First-principles data

HSE06 gives a Zn atom occupying an Al lattice site in Al<sub>2</sub>SbAs [P-4m2, No. 115] (ordered phase of the alloy) a distance from the Zn atom to its nearest neighbour, As (charge 0) of 2.47 Å, a displacement of the Zn atom from the lattice site (charge 0) of 0.12 Å, a distance from the Zn atom to its nearest neighbour, As (charge -1) of 2.50 Å and a displacement of the Zn atom from the lattice site (charge -1) of 0.02 Å.